First-principles data

orthorhombic GeSe2 (Fdd2), Sc_Ge (site 1 of 2), site fraction 1/12
functional: DFT (r2SCAN)
mean distance from the doped site to its 4 nearest neighbours: 2.674 Å
change in volume per atom: -0.155 %

tetragonal NbZr2LaO8 (I-4)
functional: hybrid DFT (HSE06)
calculated widest gap near the Fermi level: 5.026 eV
calculated gap between filled and empty levels: 5.026 eV

(100)-oriented monoclinic Bi2Ba2S5 surface (C2/m), 11.8 Å thick film
functional: r2SCAN+SOC
remark: doubtful: it includes the strain energy of another functional's geometry
surface energy: 0.25 J/m2

trigonal Ge3SeTe2 (P3m1)
functional: DFT (PBEsol)
shear modulus (Hill average): 33.57 GPa
Young's modulus (Hill average): 81.53 GPa
elastic constant C11: 111.7 GPa
elastic constant C12: 22.65 GPa
elastic constant C13: 28.78 GPa

(010)-oriented monoclinic Pt2La3Ge4 surface (C2/m), 4.3 Å thick film
functional: HSE12s
density of states within about 0.2 eV of the Fermi level: 0.622 states/eV per atom

monoclinic Pb2RuSrO6 (P2_1/c)
functional: DFT (PBEsol)
longitudinal speed of sound in a polycrystal: 4.142 km/s
transverse speed of sound in a polycrystal: 2.053 km/s
elastic Debye temperature: 282.2 K

rhombohedral Al9Mg5 (R-3m), neutral v_Al (site 3 of 3), 56-atom supercell
functional: BLYP
density of states within about 0.4 eV of the Fermi level: 0.415 states/eV per atom

tetragonal AgLi2NaI4 (I-42m)
functional: PET-MAD-S 1.6+D3(BJ) (machine-learned potential)
elastic constant C44: 2.12 GPa
Poisson's ratio (Hill average): 0.450
longitudinal speed of sound in a polycrystal: 2.272 km/s
transverse speed of sound in a polycrystal: 0.686 km/s
elastic Debye temperature: 71.35 K

(010)-oriented monoclinic Zn3Cd2Se2Te3 surface (Cm), 4.3 Å thick film
functional: DFT (r2SCAN)
electron affinity: 3.17 eV

BaCa3Se4 (P4/mmm)
functional: DFT (r2SCAN)
lattice constant a: 4.371 Å
lattice constant c: 12.23 Å

(001)-oriented orthorhombic HfY2O5 surface (Cmcm), 16.1 Å thick film
functional: DFT (PBEsol)
ionization energy: 4.41 eV

rhombohedral Al4Cu2Co (R-3m), neutral O_i, 28-atom supercell
functional: DFT (r2SCAN)
largest shift of a host atom: 0.257 Å